Computed values

[RPBE-D3//r2SCAN+rVV10] CoCp2 adsorbed on α-cristobalite SiO2(101) with 4.9 F per nm², coverage 0.61 per nm², intact (remark: not checked against measurements): adsorption energy E_ads (negative = exothermic) = -0.39 eV